Calculated properties

An O atom (neighbours Ga at 1.86 Å (which has 3 O), Zn at 1.87 Å (4 O), In at 2.06 Å (6 O); 2.84 Å from the defect) at an O vacancy (charge 0; the missing O was bonded to 1 In, 1 Ga and 1 Zn; nearest metals Ga at 1.4 Å, Zn at 1.8 Å, In at 2.2 Å, Zn at 3.0 Å and In at 3.5 Å) in amorphous InGaZnO₄ with a low mass density of 5.24 g cm⁻³ was studied in HSE06 ΔSCF on r2SCAN geometries (remark: not checked against measurements; a learned potential made the glass), where its O 1s core-level shift (CLS) from the mean O binding energy in the pristine film equals -0.46 eV.

An O atom (bonded to C, and to In of the surface; accepting an H bond from O) of intact adsorbed acetylacetone (enol) on bare InP(110) (coverage 0.68 per nm²) was studied in r2SCAN ΔSCF on r2SCAN+rVV10 geometries (remark: not checked against measurements; less sure, as electrons probably drifted into a level that the hole pulls down), where its O 1s binding energy minus that of O bonded to C in gaseous acetylacetone equals 0.02 eV and its final-state (screening) part of the O 1s shift (relative to O bonded to C in gaseous Hacac) equals -1.87 eV.

Within HSE06 ΔSCF on r2SCAN geometries, F on O's site next to interstitial H in monoclinic HfO2 [P21/c] (charge -2, on the O site with 4 Hf at 2.14 to 2.25 Å, atom: O with 4 Hf at 2.10 to 2.33 Å and 1 F at 2.47 Å, 2.2 Å from the defect) (remark: such values missed their lab check) is found to have an O 1s core-level shift relative to the same site in the perfect crystal of -0.76 eV and an O 1s XPS chemical shift vs. the mean of all oxygen sites in the defect-free crystal of -0.50 eV.

An O atom (in C9H17HfN2O3; bonded to H and O; donating an H bond to O) of the adsorbed product of the step O-Hf(C5H5)(NMe2)2* + O3 → O-Hf(C5H5)(NMe2)(NMeCH2-OOOH)* (earlier: HfCp(NMe2)3 binds at O-H and loses NMe2 as HNMe2) on α-cristobalite SiO2(101) with 4.9 single silanols per nm² (coverage 0.61 per nm²) was studied in PBEsol ΔSCF on r2SCAN+rVV10 geometries (remark: not checked against measurements; the product may have lower forms; less sure, as electrons probably drifted into a level that the hole pulls down), where its O 1s binding energy shift relative to O bonded to O in gas-phase O₃ equals -2.73 eV.

The mean line of the regular O atoms 3 to 5.5 Å from the metal in the amorphous SiO2 in a stack of amorphous layers of HfO₂ and SiO₂ between TiN(001) contacts with 1.7 × 10¹⁴ cm⁻² of additional oxygen was studied in r2SCAN ΔSCF (remark: one small model of the interface; the shift's zero is unsure by a few tenths of an eV; includes this model's interface dipole), where its O 1s core-electron binding energy shift (ΔCEBE), zeroed at the mean for amorphous HfO₂ lying 3 to 5.5 Å from the metal equals 1.30 eV.

Within PBEsol ΔSCF on HSE06 geometries, an O atom (bonded to 1 Si at 1.61 Å and 1 Al at 1.74 Å with an angle of 168°; 3.3 Å from the defect's centre; 1.2 Å into the amorphous Al2O3 from the interface) at a Si dangling bond (backed by three Si) (charge 0; spin moment 1 μB; 0.6 Å into the Si from the interface) in a stack of (001)Si/Al₂O₃ structure (remark: atoms' shifts narrowly missed their lab check; one small model of the interface; the mean of any spin-split line) is found to have a change in the same atom's O 1s binding energy on introducing the defect of -0.04 eV.

An O atom (bonded to C, and to Al of the surface) of intact adsorbed acetone on bare alpha-Al₂O₃ (0001) (adsorbate coverage of 0.73 per nm²) was studied in HSE06 ΔSCF on r2SCAN+rVV10 geometries (remark: not checked against measurements; less sure, as electrons probably drifted into a level that the hole pulls down), where its core-level O 1s binding-energy shift (relative to O bonded to C in gaseous acetone) equals 1.26 eV.

An O atom (bonded to 2 Si at 1.61 to 1.68 Å with an angle of 152°; 3.5 Å from the defect's centre; at the interface) at a Si dangling bond (backed by three Si, a centre of the Pb family) (charge -1; 0.9 Å into the Si from the interface) in a stack of SiO₂/Si(110) (model 2) was studied in HSE06 ΔSCF (remark: atoms' shifts narrowly missed their lab check; one small model of the interface), where its EB − ⟨EB⟩ for O 1s (average taken inside the amorphous SiO₂ without the defect) equals -1.55 eV.

Within r2SCAN ΔSCF on r2SCAN+rVV10 geometries, an O atom (bonded to H and C) of intact adsorbed hexafluoroacetylacetone (enol) on clean RuAl(110) (adsorbate coverage of 1.00 per nm²) (remark: not checked against measurements) is found to have a core-level O 1s binding-energy shift (relative to O bonded to H and C in gaseous Hhfac, after adding the adsorbate-free surface's work function) of -2.94 eV, an initial-state part of the O 1s shift (relative to O bonded to H and C in gaseous Hhfac, after adding the adsorbate-free surface's work function) of -0.87 eV and a final-state (screening) part of the O 1s shift (relative to O bonded to H and C in gaseous Hhfac, after adding the adsorbate-free surface's work function) of -2.07 eV.

Within PBEsol ΔSCF on r2SCAN geometries, a vacancy–Al defect pair (V_O–Al_Sn) in rutile O₂Sn [#136] (charge +1, atom: O with 1 Al at 1.77 Å and 2 Sn at 2.05 Å, 1.8 Å from the defect) (remark: such values missed their lab check) is found to have a change in oxygen 1s binding energy from its perfect-crystal value of 0.27 eV.

An O atom (in C2H4O2; bonded to C, and to Si of the surface) of reacted acetic acid (inserted into a surface Si-Si bond) on Si(100)-(2×1), with one NH2 and one H on each dimer, and every NH2 on the same side of the row (coverage 0.85 per nm²) was studied in r2SCAN ΔSCF on r2SCAN+rVV10 geometries (remark: not checked against measurements; other products may be lower), where its ΔBE(O 1s) vs. O bonded to C in AcOH(g) equals -2.36 eV, its O 1s CLS in the initial-state approximation, relative to O bonded to C in isolated AcOH molecules equals 0.30 eV and its O 1s BE shift due to final-state effects, referenced to O bound to C in AcOH vapor equals -2.66 eV.

Within r2SCAN ΔSCF, an O atom (bonded to 3 Al at 1.78 to 1.91 Å; 3.7 Å into the amorphous Al2O3 from the electrode's outer plane) in a stack of W(110)/a-Al₂O₃/W(110) stack with 6.2 extra O atoms per nm² (remark: atoms' shifts narrowly missed their lab check; one small model of the interface; the stack has a lower, rebuilt form; the shift's zero is unsure by a few tenths of an eV) is found to have an O 1s core-electron binding energy shift (ΔCEBE), zeroed at the mean for amorphous Al₂O₃ lying 3 to 5.5 Å from the metal of -0.47 eV.